Simulation summary

crystal	space group	system	theory	remark	result
C1 Nb4 P1 Sb2	P-3m1	-	OFR2	-	heat of formation -0.50 eV per atom
Hf2TaMoS4Se4	C2/m	-	HSE06+D3(BJ)	not the ground state	cell volume per atom 21.1 Å^3/atom
Ni1 Pd2 Sc3	P4/mmm	[110] axis strained uniaxially by -2%	DFT (PBEsol)	-	cell volume per atom 16.6 Å^3/atom
Cd1 S2 Zn1	P-4m2	[001] axis strained uniaxially by +1.6%	PET-OMat-S (machine-learned potential)	-	cell volume per atom 23.1 Å^3/atom
La1 S2 Sc1	R3m	-	PET-OMat-S (machine-learned potential)	-	heat of formation -1.95 eV per atom
O4 Si1 Zn2	I-42m	-	MACE-MPA-0 (machine-learned potential)	-	Voigt–Reuss–Hill shear modulus 36.92 GPa; VRH-averaged elastic modulus E 98.60 GPa; elastic stiffness constant C11 135.4 GPa; elastic stiffness constant C12 78.35 GPa; elastic stiffness constant C13 86.65 GPa; elastic stiffness constant C33 123.7 GPa
Co4 Hf1 Nb1 Si4	Cmmm	-	DFT (PBEsol)	without LO-TO splitting	maximum zone-center phonon frequency (no LO-TO splitting) 550 1/cm
Cd1 K1 Rb1 Te2	I-4m2	-	PET-MAD-S 1.6+D3(BJ) (machine-learned potential)	-	Voigt–Reuss–Hill shear modulus 4.24 GPa; VRH-averaged elastic modulus E 11.76 GPa; elastic stiffness constant C11 32.01 GPa; elastic stiffness constant C12 15.73 GPa; elastic stiffness constant C13 8.54 GPa; elastic stiffness constant C33 28.94 GPa
CrB-type ZrSi	-	(010) in-plane biaxial strain of +3%	r2SCAN meta-GGA	-	electronic DOS in a window of about ±0.2 eV centered on the Fermi energy 0.317 states/eV per atom; strain-induced change in total energy 30.58 meV atom⁻¹; mean in-plane stress (negative in compression) 8.640 GPa
Nb2 Pd1 Pt1	P4/mmm	-	DFT-LDA	-	heat of formation -0.50 eV per atom
Ir2 Pt1 Ti3	P4/mmm	under biaxial strain of +2.4% in the (001) plane, other dimensions fixed	r2SCAN meta-GGA	-	electronic DOS in a window of about ±0.2 eV centered on the Fermi energy 1.028 states/eV per atom; strain-induced change in total energy 26.47 meV atom⁻¹; mean in-plane stress (negative in compression) 10.73 GPa
Fe1 La2 O6 Zn1	R-3	at 5 gigapascals	r2SCAN meta-GGA	-	electronic DOS in a window of about ±0.2 eV centered on the Fermi energy 0.138 states/eV per atom; near-EF spin polarization 100 %; largest local magnetic moment (spin contribution) 3.418 μB
Al1 N1 Y3	Pm-3m	-	vdW-DF-cx	-	cell volume per atom 21.4 Å^3/atom
Pt1 S1	P42/mmc	(100) in-plane biaxial strain of -4.5%	MS-PBEl	-	strain-induced change in total energy 82.04 meV atom⁻¹; mean in-plane stress (negative in compression) -16.62 GPa
F6 Mn1 V1	R-3	-	r2SCAN meta-GGA	doubtful: the run may have ended in a false, metastable or unconverged electronic or spin state; without LO-TO splitting	maximum zone-center phonon frequency (no LO-TO splitting) 548 1/cm
In4PAs2Sb	P-4m2	-	PET-OMAD-S (machine-learned potential)	-	wavenumber of the lowest-lying optical phonon at the Brillouin zone centre (negative if imaginary) 39.01 1/cm
Al3 Ga3 P2 Sb4	P3m1	[11-20] axis strained uniaxially by -0.75%	DFT-LDA	-	cell volume per atom 25.3 Å^3/atom
Cr4 Ti1 V1	F-43m	lattice fixed to that of TiTaCr4	HSE06 hybrid DFT	-	electronic DOS in a window of about ±0.2 eV centered on the Fermi energy 0.440 states/eV per atom
Br4 Cl2 Cs1 Hf1 Li1	C2	-	AM05	doubtful	hole eff. mass (directional harmonic avg.) 5.279 m₀
MgCd2Te3	P3m1	-	r2SCAN meta-GGA	-	a-axis length 4.619 Å; length of lattice vector c 11.29 Å; mass per unit volume 5.032 g cm⁻³; average nearest-neighbor distance 2.819 Å
Hf2 Rh1 Zr1	P4/mmm	[110] axis strained uniaxially by -0.8%	SG4	-	cell volume per atom 19.2 Å^3/atom
Ir3 Mo4 Rh1	I4/mmm	-	DFT (PBEsol)	-	longitudinal sound velocity vl (polycrystalline) 6.180 km/s; polycrystalline transverse sound velocity 3.523 km/s; elastic Debye temperature θD 478.4 K
CO2	Pnma	-	r2SCAN+D3(BJ)	doubtful	a-axis length 9.050 Å; cell parameter along the b axis 5.090 Å
Ir1 Mn1 Ni1 Ta1	Pmmm	-	MACE-MPA-0 (machine-learned potential)	without LO-TO splitting	maximum zone-center phonon frequency (no LO-TO splitting) 231 1/cm